Simulation summary

A freestanding sheet of 3R-molybdenum ditelluride (1L) was studied in rVV10, where its energy of cleavage equals 0.44 J m-2. Within PBE+D3(BJ), a freestanding sheet of Sn2MgO3 (space group Cmme) (1L) is found to have an avg. NN distance rNN of 2.117 angstrom, a height difference Δz between the highest and lowest atoms of 2.279 angstrom, a lattice constant a of 5.483 angstrom and a lattice constant b of 16.45 angstrom.